Cu substituting for Co at the Σ9 (221)[1-10] symmetric tilt grain boundary in fluorite CoSi2, substituting on the most open Co site, one solute atom per 1.27 nm² by DFT (r2SCAN) (remark: not checked against measurements) → impurity segregation energy with respect to a substitutional lattice site in bulk CoSi2 (negative if bound) -0.01 eV
Si-site W at the coincidence heterointerface of CoSi2(111) (Si termination) with TaN(0001) (WC prototype, N termination), solute coverage 1 atom per 0.86 nm², 7:12 coincidence cell, 10.9° rotation, TaN strained -2.2% and -2.2% by DFT (PBEsol) (remark: not checked against measurements; an idealized interface, with no sites tried inside the TaN; a lower structure may exist; the clean interface may be only metastable) → energy change on moving the solute from a substitutional site in bulk CoSi2 to the most stable segregation site -0.98 eV